First-principles data

r²SCAN-D4//ωB97X-D3(BJ) run on gas-phase dissociative ionization e⁻ + Si(CH2Ph)F3 → Si(CH2Ph)F2 + F⁺ + 2 e⁻ (remark: not checked against measurements) finished: thermochemical threshold at 0 K = 24.36 eV
B2GP-PLYP-D3(BJ)//ωB97X-D3(BJ) run on gas-phase dissociative ionization e⁻ + Te(iPr) → Te⁺ + iPr + 2 e⁻ (remark: not checked against measurements; a structure keeps a stray imaginary mode) finished: thermochemical threshold at 0 K = 10.94 eV
CCSD(T)//ωB97X-D3(BJ) run on the gas-phase dissociative ionization e⁻ + CF3CH2CH3 → CH3CHCF3 + H⁺ + 2 e⁻, parent molecule: 1,1,1-trifluoropropane finished: thermochemical threshold at 0 K = 17.91 eV
ωB97M-V//ωB97X-D3(BJ) run on electron-induced dipolar dissociation of gaseous SiF2(OH)2 into F⁻ and SiF(OH)2⁺ (remark: not checked against measurements) finished: thermochemical threshold at 0 K = 11.04 eV
B2GP-PLYP-D3(BJ)//ωB97X-D3(BJ) run on the gas-phase dissociative ionization e⁻ + CH2Br → CHBr + H⁺ + 2 e⁻ (remark: not checked against measurements; a ground state's spin is unsure) finished: thermochemical threshold at 0 K = 17.98 eV
ωB97M-V//ωB97X-D3(BJ) run on the gas-phase dissociative ionization e⁻ + InMe2Et → InMeEt + CH3⁺ + 2 e⁻ (remark: not checked against measurements) finished: thermochemical threshold at 0 K = 12.45 eV
PBE0-D3(BJ)//ωB97X-D3(BJ) run on gas-phase dissociative ionization e⁻ + TaEtCl3 → TaCl3 + C2H5⁺ + 2 e⁻ (remark: not checked against measurements; a ground state's spin is unsure) finished: thermochemical threshold at 0 K = 10.89 eV
r²SCAN-D4//ωB97X-D3(BJ) run on the gas-phase dissociative ionization e⁻ + TiF4(CO) → TiF3(CO) + F⁺ + 2 e⁻ (remark: not checked against measurements) finished: thermochemical threshold at 0 K = 23.17 eV
PBE0-D3(BJ)//ωB97X-D3(BJ) run on gas-phase dissociative ionization e⁻ + SbH2(SMe) → SbH2⁺ + SMe + 2 e⁻ (remark: not checked against measurements) finished: thermochemical threshold at 0 K = 11.09 eV
ωB97M-V//ωB97X-D3(BJ) run on dissociative electron ionisation of isolated Mo(CO)2(NH3) (products: Mo(CO)(NH3), CO⁺, 2 e⁻) (remark: not checked against measurements; a ground state's spin is unsure) finished: thermochemical threshold at 0 K = 15.92 eV
PBE0-D3(BJ)//ωB97X-D3(BJ) run on gas-phase W(PH3)⁺ production via e⁻ + W(CO)(PH3) → W(PH3)⁺ + CO + 2e⁻ (remark: not checked against measurements) finished: thermochemical threshold at 0 K = 8.05 eV
B2GP-PLYP-D3(BJ)//ωB97X-D3(BJ) run on gas-phase dissociative electron attachment e⁻ + SiMeF3 → SiF3 + CH3⁻ (remark: not checked against measurements) finished: thermochemical threshold at 0 K = 4.32 eV
B2GP-PLYP-D3(BJ)//ωB97X-D3(BJ) run on I⁻ + Pd channel in DEA to gaseous PdI (remark: not checked against measurements; includes a large, rough spin-orbit shift) finished: thermochemical threshold at 0 K = -0.93 eV
ωB97M-V//ωB97X-D3(BJ) run on gas-phase dissociative electron attachment e⁻ + ZnCl(iPr-amd) → ZnCl + iPr-amd⁻, iPr-amd: N,N'-diisopropylacetamidinato (remark: not checked against measurements) finished: thermochemical threshold at 0 K = 1.90 eV
ωB97M-V//ωB97X-D3(BJ) run on gas-phase dissociative electron attachment e⁻ + SiMe2F → SiMe2⁻ + F (remark: not checked against measurements) finished: thermochemical threshold at 0 K = 5.06 eV
PBE0-D3(BJ)//ωB97X-D3(BJ) run on electron-induced dipolar dissociation of gaseous Zr(OH)3 into Zr(OH)2⁺ and OH⁻ (remark: not checked against measurements) finished: thermochemical threshold at 0 K = 10.09 eV